Computed values

| Crystal | Space group | Theory | Shear modulus of elasticity [GPa] | Modulus of elasticity in tension [GPa] |
|---|---|---|---|---|
| SrTa7O9 | P4/mmm | r2SCAN | 142 | 355 |
| langasite-type STGS | - | r2SCAN | 51 | 131 |
| CuCdGaS3 | Cm | r2SCAN+rVV10 | 27 | 72 |
| Pb2ScSbO6 (lead scandium antimonate) | C2/c | r2SCAN | 77 | 195 |